DFT results

* CdPbS2 (space group P4/mmm): PET-MAD-S 1.6 (machine-learned potential) ΔHf -0.3 eV per atom
* Pb3SO6 (space group Cmcm): r²SCAN (remark: doubtful: it includes the strain energy of another functional's geometry) ΔHf -1.5 eV per atom [observed: Pb3SO6 (P21/m): formation enthalpy -334.4 kcal/mol (298 K)]